* SrZnOSe [P6_3mc]: rev-vdW-DF2 volume 20.7 Å³ per atom
* LiScPt [Cmcm]: DFT-r2SCAN room-temperature resistivity 36.5 micro-ohm cm